Q: What does CCSD(T)//ωB97X-D3(BJ) give for the gas-phase oxidative addition CoCl2 + H2O → CoH(OH)Cl2 (remark: the same calculation in ωB97M-V missed its lab check on transition metals' reaction enthalpies; a large T1 diagnostic; a species has a lower, rearranged form)?
A: The molar reaction enthalpy Δ_rH at T = 298 K is 196.8 kJ mol⁻¹.

Q: What does r2SCAN+rVV10 give for Fe_2 adsorbed on 4H-SiC(0001) precovered with 1 ML of H (one atop each topmost Si) (most stable structure found, including reactions with the surface) (remark: it reacts with the surface, and a lower structure may well be missing)?
A: The closest Fe···Fe contact within the cluster is 2.49 angstrom, the shortest distance to a surface H atom is 1.66 angstrom, the total Bader charge of the cluster is 0.73 e, the total Hirshfeld spin moment of the cluster is 4.2 μ_B and the adhesion energy from a single-point free-cluster reference at the supported geometry (positive if bound) is 2.99 eV.